formula; system; method; remark; mean cation q_Bader (cation layer 7 from the +P face) [e]; mean cation q_Bader (cation layer 8 from the +P face) [e]; mean cation q_Bader (cation layer 9 from the +P face) [e]; mean cation q_Bader (cation layer 10 from the +P face) [e]
free-standing wz-ZnO(0001) (bulk space group P6_3mc, thickness of 10 cation layers); 2×2 periodicity, ion pairs adsorbed at 2 per 36 Å², OH⁻ on the positive side and H⁺ on the negative side; r2SCAN+rVV10; not checked against measurements; 1.27; 1.27; 1.27; 1.26